Calculated properties

r²SCAN+rVV10 gives ScMo2Co3Ge3 [Imm2, No. 44] a net spin moment of 0.0 μB per atom. r2SCAN gives V12Cu3Ga4AlN4(1-11) surface [P1, No. 1] a surface energy γ of 2.4 J m⁻². r2SCAN predicts that LiAg2F6 [C2/c, No. 15] has an E_f of -1.7 eV/atom. r²SCAN+rVV10 predicts that HfRu2Se6 [P63/mcm] has an E_f of -0.7 eV/atom. r2SCAN gives ZrB [Pnma, No. 62] a calculated density of 6.23 g cm⁻³, an energy of cohesion of 6.68 eV/atom and a density of states at the Fermi level of 0.576 per eV per atom. Experimentally, ZrB (cubic, Fm-3m) has a density of 6.48 g/cm³ (theoretical density). r2SCAN gives K2TiO2S [Cmcm, No. 63] an average volume per atom of 19 Å³ per atom. r2SCAN predicts that ZrVGe2 [P4/nmm, No. 129] (remark: the magnetic order is undecided) has a largest atomic magnetic moment of 0.66 μ_B, a magnetisation μ_0M of 0.00 T, a Fermi-level spin polarization magnitude of 0.00 % and an energy advantage of parallel spin alignment over the best alternative arrangement of -4 meV per magnetic atom. r²SCAN+rVV10 predicts that the (001) surface of K5Hg3Sn2Bi [Cmc21] has a surface energy γ of 0.2 J m⁻². r²SCAN+rVV10 gives HfP [Fm-3m, No. 225] a calculated density of 9.83 g cm⁻³, an energy of cohesion of 6.50 eV/atom and a density of states at the Fermi level of 0.398 per eV per atom. Experimentally, HfP (hexagonal, P63/mmc) has a density of 9.78 g/cm³ (theoretical density). r2SCAN gives LaMoN3 [Ama2] a calculated density of 6.65 g cm⁻³, an E_compound − E_competing phases of 93 meV/atom and an energy of cohesion of 5.79 eV/atom. PBEsol gives Be3Zn3P4 [Pmm2, No. 25] an E_f of -0.2 eV/atom. r2SCAN predicts that SrYGaTe4 [I4/mcm, No. 140] has an E_f of -1.1 eV/atom. r2SCAN gives ZnAl2Se4 [Imma, No. 74] a bulk modulus K of 59 GPa. Experimentally, ZnAl2Se4 (defect chalcopyrite, I-4) has a bulk modulus of 43.7 GPa (second-order Birch-Murnaghan fit, high-pressure X-ray diffraction). r²SCAN+U gives TiSnF6 [R-3, No. 148] a calculated density of 3.68 g cm⁻³ and an E_compound − E_competing phases of 40 meV/atom. r2SCAN predicts that Zr3O2 [Cmc2_1, No. 36] has an E_f of -2.3 eV/atom. r2SCAN gives Co3Ni [Pmmn, No. 59] a net spin moment of 1.5 μB per atom.